Formula  Space group  System  Theory  Remark  Result
In-Ga-Zn oxide (amorphous, 5:1:6 metal atomic ratio)  -  O atom (bonded to 1 In, 1 Ga and 2 Zn; 2.72 Å from the defect) at interstitial H (charge +1; as a hydroxyl; nearest metals Zn at 2.2 Å, Zn at 2.3 Å, Zn at 2.4 Å, In at 2.8 Å and In at 2.9 Å)  LAK on r²SCAN geometries  such values missed their lab check; a learned potential made the glass  C_Q (e²qQ/h) of ¹⁷O -2.27 MHz
am-InGaZnO<sub>4</sub>  -  Zn atom (with a share of the trapped electrons; neighbours O at 1.99, 2.04, 2.04 and 2.19 Å; nearest metal In at 2.67 Å; 2.19 Å from the defect) at an O vacancy holding one H (charge -1; as H on metal; the missing O was bonded to 2 In, 1 Ga and 1 Zn; nearest metals In at 2.1 Å, Ga at 2.1 Å, Zn at 2.2 Å, In at 2.3 Å and Zn at 3.3 Å)  LAK on r²SCAN geometries  such values missed their lab check; a learned potential made the glass; it may ionize in a larger cell; metals trap two of the electrons, and in HSE06 such forms are almost never as stable as charge +1  C_Q(⁶⁷Zn) 9.7 MHz; asymmetry parameter η of the electric field gradient tensor 0.45
the reaction Ru(C2H5)Cp(CO)2* + O* → Ru(C2H5)(CO)2* + cyclo[CH(O)CHCHCHCH]* on Ru(10-15)  -  -  r²SCAN+rVV10//rev-vdW-DF2  the same calculation in rev-vdW-DF2 missed its lab check; the saddle is only one stage's, and another may be higher; DFT didn't follow the whole path; the saddle is mainly another motion than the bond's breaking  activation energy relative to the separately adsorbed reactants 1.85 eV
H-terminated Si(001)-(2×1) except at the reaction site  -  reaction SnH4(g) → SnH3* + H* (dissociative adsorption) at the two atoms of one dimer (bare Si and bare Si), 2.36 nm² slab cell  r²SCAN+rVV10  not checked against measurements  ΔE<sub>ads</sub> before reaction (negative if bound) -0.55 eV; product energy referenced to the separated reactants -2.71 eV
a-TiO<sub>2</sub> (4.1 OH/nm²)  -  reaction O-H* + MoO2Cl2 → O-MoOCl2(OH)*, lateral cell area: 1.46 nm²  r²SCAN+rVV10  this method missed its lab check on barriers; a lower path may exist; one patch of a glass that a learned potential made  E<sub>a</sub> from the adsorbed state 1.38 eV; apparent activation energy relative to the separated reactants -0.01 eV
O_i in a-In<sub>2</sub>O<sub>3</sub>  -  at a site where it rests at charge 0 as a peroxide ion, with O bonded to In at 2.24 Å, In at 2.37 Å, In at 2.47 Å, and O bonded to In at 2.28 Å, In at 2.29 Å, In at 2.31 Å  r²SCAN  a learned potential made the glass; not checked against measurements, and a related check on crystals missed; the RPA puts such levels lower in energy; one site in one model  E<sub>CBM</sub> - E(0/2−) 0.31 eV
In-Ga-Zn oxide (amorphous, 1:1:4 metal atomic ratio)  -  O atom (neighbours Zn at 1.91 Å (which has 4 O), Zn at 1.98 Å (4 O), Zn at 1.99 Å (4 O); 3.39 Å from the defect) at an O vacancy holding one H (charge -1; as H on metal; the missing O was bonded to 1 In and 2 Zn; nearest metals Zn at 1.9 Å, Zn at 1.9 Å, In at 2.5 Å, Zn at 3.0 Å and Ga at 3.1 Å)  r²SCAN ΔSCF  not checked against measurements; a learned potential made the glass; metals trap two of the electrons, and in HSE06 such forms are almost never as stable as charge +1; includes a lasting rearrangement of the glass; without the cell's charged background, about 0.2 eV higher per unit of positive charge  O 1s core-level shift (CLS) from the mean O binding energy in the pristine film -0.80 eV
decomposition of adsorbed SiBrI to adsorbed SiI and adsorbed Br on the silicon-terminated (10-11) face of hexagonal MoSi<sub>2</sub>  -  -  r²SCAN+rVV10//rev-vdW-DF2  not checked against measurements; the surface itself rearranges  reaction energy relative to isolated adsorbed species, without coadsorbate interactions -0.61 eV
bare monoclinic ZrO2(-111)  -  ordered monolayer of the carboxylic acid C13H26O2 (R-COOH → RCOO* + H*, R = dodecyl, H* on a surface anion), 4.51 molecules per nm², 2 per cell  rev-vdW-DF2  this kind of calculation missed its lab check  ML thickness (top atom of uncoated substrate to top atom of film, leaving out H) 13.2 Å
hydrogen interstitial defect in amorphous In-Ga-Zn oxide of metal composition In:Ga:Zn = 2:2:1  -  mean for O sites in Ga1Zn2 coordination  r²SCAN  a learned potential made the glass; not checked against measurements  energy referenced to the average over O sites, charge +1 -0.24 eV
decomposition of surface-bound SiBr<sub>2</sub>N(CH<sub>3</sub>)<sub>2</sub> to surface-bound N(CH<sub>3</sub>)<sub>2</sub> and SiBr<sub>2</sub> on silicon-terminated TaSi<sub>2</sub>(10-12)  -  -  rev-vdW-DF2  not checked against measurements  reaction energy relative to isolated adsorbed species, without coadsorbate interactions 0.22 eV
wurtzite gallium(III) nitride  P6<sub>3</sub>mc, no. 186  germanium replacing nitrogen (Ge<sub>N</sub>), charge +2, spin 3/2, about C3v symmetry, nucleus: Ga with 4 N at 1.95 to 1.96 Å, 3.31 Å from the atom with the most spin  DD-PBE0 on HSE06 geometries  the isotropic part lacks core polarization  gallium-69 contact hyperfine constant -6.68 MHz; ⁶⁹Ga anisotropic hyperfine parameter b (A∥ = a + 2b) 0.01 MHz
In-Ga-Zn oxide (amorphous, 3:2:1 metal atomic ratio)  -  O atom (bonded to 2 In, 1 Ga and 1 Zn; 4.00 Å from the defect) at interstitial H (charge -1; as H on metal; nearest metals Ga at 1.8 Å, In at 2.0 Å, Zn at 2.4 Å, In at 2.5 Å and Ga at 2.8 Å)  r²SCAN  not checked against measurements; a learned potential made the glass; usually not the lowest form at this charge; includes a lasting rearrangement of the glass; without the cell's charged background, about 0.2 eV higher per unit of positive charge; with the core hole its sign may differ  O 1s binding energy shift in the initial-state approximation, relative to the O mean in the pristine film -0.02 eV; initial-state chemical shift of the O 1s XPS binding energy from the same atom's defect-free value -0.30 eV
NH<sub>2</sub>/NH-terminated β-Si<sub>3</sub>N<sub>4</sub>(0001) (6.0 and 6.0 nm⁻², respectively)  -  etch step (*N)2SiF2 + CH2F2(g) → (*N)SiF3 + *N(CH2F) (CH2F2 breaking the Si-N back bond; once the site has reacted with 1 HF; the site also has a dative bond to *NH2), lateral cell area of 1.50 nm²  rev-vdW-DF2//r²SCAN+rVV10  r2SCAN+rVV10 missed its lab check on barriers  intrinsic activation energy (relative to the adsorbed reactant) 2.67 eV; E<sub>TS</sub> relative to the separated reactants 2.33 eV; activation barrier in the reverse direction 2.30 eV
c-boron nitride  -  oxygen replacing nitrogen neighboring oxygen replacing nitrogen (O<sub>N</sub>–O<sub>N</sub>), charge 0, atom: B with 1 O at 1.49 Å, 2 N at 1.58 Å and 1 B at 1.72 Å, 1.5 Å from the defect  PBEsol ΔSCF on r²SCAN geometries  such values missed their lab check, which had only other elements  ΔE<sub>B</sub>(B 1s) relative to the perfect crystal -1.16 eV
amorphous SiO<sub>2</sub> with a methylated surface, used as a model of SiOCH, having 2.8 Si-CH<sub>3</sub> and 1.4 OH per square nanometer  -  reaction MoOF4 → MoOF3* + F* (opening one of the surface's Si-O bonds), lateral cell area: 1.45 nm²  optB88-vdW//r²SCAN+rVV10  r2SCAN+rVV10 missed its lab check on barriers; a higher saddle may lie on the way; one patch of a glass that a learned potential made; the slab may have a lower form  E<sub>a</sub> from the adsorbed state 1.08 eV; apparent activation energy relative to the separated reactants 0.20 eV